Mg6Rh2Pd in P-3m1 | r2SCAN meta-GGA | modulus of rigidity (G): 41.9 GPa | Young modulus: 108 GPa | negative ratio of transverse to axial strain: 0.28 | calculated density: 5.05 g/cm3 | incompressibility K: 82.3 GPa | universal anisotropy index A^U: 0.90
LaMoGe3 in P63/mmc | r2SCAN meta-GGA | modulus of rigidity (G): 75.6 GPa | Young modulus: 186 GPa | negative ratio of transverse to axial strain: 0.23 | calculated density: 7.57 g/cm3 | incompressibility K: 116 GPa | universal anisotropy index A^U: 0.02
BaP15 in P-1 | r²SCAN+rVV10 | modulus of rigidity (G): 18.5 GPa | Young modulus: 46.2 GPa | negative ratio of transverse to axial strain: 0.25 | calculated density: 2.82 g/cm3 | incompressibility K: 25.0 GPa | universal anisotropy index A^U: 4.2
Pd5AuIn4 in P4/mmm | r2SCAN meta-GGA | modulus of rigidity (G): 30.8 GPa | Young modulus: 86.1 GPa | negative ratio of transverse to axial strain: 0.40 | calculated density: 11.5 g/cm3 | incompressibility K: 140 GPa | universal anisotropy index A^U: 5.4
Sr2NiCuAl4 in Amm2 | r2SCAN meta-GGA | modulus of rigidity (G): 40.1 GPa | Young modulus: 97.3 GPa | negative ratio of transverse to axial strain: 0.21 | calculated density: 3.96 g/cm3 | incompressibility K: 54.7 GPa | universal anisotropy index A^U: 0.56
Mg6PtSn2 in Immm | r2SCAN meta-GGA | modulus of rigidity (G): 19.2 GPa | Young modulus: 51.1 GPa | negative ratio of transverse to axial strain: 0.33 | calculated density: 4.45 g/cm3 | incompressibility K: 50.5 GPa | universal anisotropy index A^U: 0.44
MgCu2-type CeNi2 | r2SCAN meta-GGA | modulus of rigidity (G): 44.1 GPa | Young modulus: 119 GPa | negative ratio of transverse to axial strain: 0.35 | calculated density: 9.47 g/cm3 | incompressibility K: 134 GPa | universal anisotropy index A^U: 0.12
LaInO in P4/nmm | r2SCAN meta-GGA | modulus of rigidity (G): 14.8 GPa | Young modulus: 40.9 GPa | negative ratio of transverse to axial strain: 0.38 | calculated density: 6.25 g/cm3 | incompressibility K: 57.3 GPa | universal anisotropy index A^U: 6.2
Ag2CuP2O7 in C2/c | r2SCAN meta-GGA | modulus of rigidity (G): 13.0 GPa | Young modulus: 36.3 GPa | negative ratio of transverse to axial strain: 0.39 | calculated density: 4.67 g/cm3 | incompressibility K: 45.2 GPa | universal anisotropy index A^U: 3.9
MgP4O6Cl10 in P-1 | r²SCAN+rVV10 | modulus of rigidity (G): 4.7 GPa | Young modulus: 12.3 GPa | negative ratio of transverse to axial strain: 0.30 | calculated density: 2.13 g/cm3 | incompressibility K: 9.5 GPa | universal anisotropy index A^U: 2.6; vs observed: density = 2.04 g/cm³ (single crystal, X-ray density, X-ray diffraction)
Cu2ScInO4 in P-3m1 | r2SCAN meta-GGA | modulus of rigidity (G): 44.1 GPa | Young modulus: 120 GPa | negative ratio of transverse to axial strain: 0.36 | calculated density: 5.52 g/cm3 | incompressibility K: 138 GPa | universal anisotropy index A^U: 2.8
MnCuZn2 in Fm-3m | r2SCAN meta-GGA | modulus of rigidity (G): 37.3 GPa | Young modulus: 101 GPa | negative ratio of transverse to axial strain: 0.35 | calculated density: 7.81 g/cm3 | incompressibility K: 114 GPa | universal anisotropy index A^U: 15
Sc3TlB in Pm-3m | r2SCAN meta-GGA | modulus of rigidity (G): 61.0 GPa | Young modulus: 147 GPa | negative ratio of transverse to axial strain: 0.20 | calculated density: 5.69 g/cm3 | incompressibility K: 82.3 GPa | universal anisotropy index A^U: 0.10
Na2O2·8H2O in C2/c | r²SCAN+rVV10 | modulus of rigidity (G): 12.4 GPa | Young modulus: 32.8 GPa | negative ratio of transverse to axial strain: 0.32 | calculated density: 1.68 g/cm3 | incompressibility K: 28.8 GPa | universal anisotropy index A^U: 0.58
Nb2PTe2 in R-3m | r²SCAN+rVV10 | modulus of rigidity (G): 22.5 GPa | Young modulus: 58.1 GPa | negative ratio of transverse to axial strain: 0.29 | calculated density: 6.77 g/cm3 | incompressibility K: 38.8 GPa | universal anisotropy index A^U: 5.0
SrMg2N2 in P-3m1 | r2SCAN meta-GGA | modulus of rigidity (G): 77.5 GPa | Young modulus: 185 GPa | negative ratio of transverse to axial strain: 0.20 | calculated density: 3.80 g/cm3 | incompressibility K: 102 GPa | universal anisotropy index A^U: 0.20
Nb2V3Cr in R-3m | r2SCAN meta-GGA | modulus of rigidity (G): 66.4 GPa | Young modulus: 180 GPa | negative ratio of transverse to axial strain: 0.36 | calculated density: 7.32 g/cm3 | incompressibility K: 208 GPa | universal anisotropy index A^U: 0.11
Sc5Pt6Sn in Immm | r2SCAN meta-GGA | modulus of rigidity (G): 34.5 GPa | Young modulus: 95.9 GPa | negative ratio of transverse to axial strain: 0.39 | calculated density: 11.8 g/cm3 | incompressibility K: 146 GPa | universal anisotropy index A^U: 0.65
C14H13Ag2NO5P2 in P-1 | r²SCAN+rVV10 | modulus of rigidity (G): 4.4 GPa | Young modulus: 11.8 GPa | negative ratio of transverse to axial strain: 0.36 | calculated density: 2.30 g/cm3 | incompressibility K: 12.7 GPa | universal anisotropy index A^U: 6.2
Ba4AgZn3 in Pmm2 | r2SCAN meta-GGA | modulus of rigidity (G): 5.2 GPa | Young modulus: 14.5 GPa | negative ratio of transverse to axial strain: 0.39 | calculated density: 4.99 g/cm3 | incompressibility K: 21.4 GPa | universal anisotropy index A^U: 3.6
La2Zn4Ga3Sn in P-4m2 | r2SCAN meta-GGA | modulus of rigidity (G): 36.2 GPa | Young modulus: 93.6 GPa | negative ratio of transverse to axial strain: 0.29 | calculated density: 7.06 g/cm3 | incompressibility K: 75.5 GPa | universal anisotropy index A^U: 0.26
La3Co2Ga4 in C2/m | r2SCAN meta-GGA | modulus of rigidity (G): 31.6 GPa | Young modulus: 81.1 GPa | negative ratio of transverse to axial strain: 0.28 | calculated density: 6.91 g/cm3 | incompressibility K: 60.3 GPa | universal anisotropy index A^U: 0.95
bismuth zirconate in Fd-3m | r2SCAN meta-GGA | modulus of rigidity (G): 76.6 GPa | Young modulus: 199 GPa | negative ratio of transverse to axial strain: 0.30 | calculated density: 7.67 g/cm3 | incompressibility K: 166 GPa | universal anisotropy index A^U: 0.01
Mg2Pd2Zn3 in C2/m | r2SCAN meta-GGA | modulus of rigidity (G): 35.0 GPa | Young modulus: 94.1 GPa | negative ratio of transverse to axial strain: 0.34 | calculated density: 7.15 g/cm3 | incompressibility K: 100 GPa | universal anisotropy index A^U: 6.4